First-principles data

the aqueous cleavage of the Ge-Si bond of GeHF2-SiH3 (a cluster model of SiGe) by F⁻, 3 further explicit waters, etchant at 1 mol/L, associative path; LC-ωPBE-D3(BJ)/SMD//B3LYP-D4 (remark: this method missed its lab check; no saddle was found, so a constrained structure stands in for it; in ωB97M-V/SMD it lies below a neighboring minimum, so is no barrier from that side); Gibbs energy of the first transition state relative to the separated reactants (Ge-F forms, 25 °C): 36.9 kJ/mol
H on Se's site in free-standing monolayer 1T-ZrSe2; hybrid DFT (HSE06) (remark: a shallow level, mostly set by the cell's size; depends on the cell's size; such values missed their lab check); transition level above valence band (+1/0): 1.02 eV; transition level below conduction band (+1/0): 0.19 eV; transition level relative to the vacuum level (+1/0): -5.16 eV
titanium disilicide (space group Cmcm), unsupported Ø 0.55 nm nanowire with [100] axial orientation, made, 6 atoms/cell, cell formula Ti$_2$Si$_4$, 300 K, I ∥ wire axis; DFT (r2SCAN) (remark: not checked against measurements; magnetic here, unlike the bulk, perhaps spuriously); ballistic conductance: 1.50 G₀; ballistic conductance per cross-sectional area: 0.483 ×10¹⁵ S/m²; ratio to the bulk's ballistic conductance per area: 1.33; ratio to the bulk's conductivity (at the same constant relaxation time): 1.32; share of the ballistic conductance in the majority spin channel: 33 %
an isolated pair of neutral As and Ir atoms, lowest electronic state found, relative to the separate atoms; scalar-relativistic Hartree-Fock (remark: not checked against measurements; lacks spin-orbit coupling, which matters here); interaction energy (1 Å apart): 202.0 eV; interaction energy (1.1 Å apart): 127.9 eV; interaction energy (1.2 Å apart): 80.54 eV; interaction energy (1.3 Å apart): 50.21 eV; interaction energy (1.4 Å apart): 31.00 eV; interaction energy (1.5 Å apart): 18.85 eV